DFT results

| Compound | Space group | Case | Functional | Remark | γ_surf [J m-2] |
|---|---|---|---|---|---|
| BaCdGa4O8 | Imm2 | (130) surface | r²SCAN | - | 1.31 |
| Zn9Ni3Zr | C2/m | (11-1) facet, non-spin-polarized | r²SCAN | - | 1.56 |
| Mg2Ti3O8 | P63mc | (11-20) surface | r²SCAN | - | 1.37 |
| Co3ZnN | Pm-3m | (310) surface | r²SCAN | - | 1.91 |
| Cu2ZrTe3 | C2/m | (40-1) surface | r2SCAN+rVV10 | - | 0.40 |
| MoNb2Hf | Fm-3m | (111) facet | r²SCAN | - | 2.46 |
| In3Ni2 | P-3m1 | (10-10) facet, non-spin-polarized | r²SCAN | - | 1.19 |
| AlZr4N2 | Cmcm | (110) facet | r²SCAN | - | 1.94 |
| GaHg2AgTe4 | I-42m | (110) facet | r2SCAN+rVV10 | - | 0.33 |
| Sr2MgUO6 | P21/c | (011) surface | r²SCAN | - | 1.14 |
| InAuS2 | I-42d | (211) facet | r²SCAN | perhaps lowered by a distortion | 0.19 |
| CoFeZr | Imma | (110) facet | r²SCAN | - | 2.39 |
| Ti5CaSr2Ba2O15 | Pm | (102) facet | r²SCAN | - | 1.13 |
| Cu2YSi2 | I4/mmm | (101) facet | PBEsol | - | 1.79 |
| copper disulfide (CuS2) | Pa-3 | (511) facet | r²SCAN | - | 0.43 |
| GaCdEr | P-62m | (11-20) facet | r²SCAN | - | 1.32 |